Ca3In (Fm-3m) was studied in r2SCAN, where its formation energy equals -0.28 eV per atom. anatase O2Ti (I41/amd, No. 141) (+2.4% biaxial (001) strain at constant perpendicular cell length) was studied in PBE0, where its computed smallest direct gap equals 4.473 eV. As measured, unstrained O2Ti (anatase, I41/amd) has a smallest direct gap of 3.5 eV.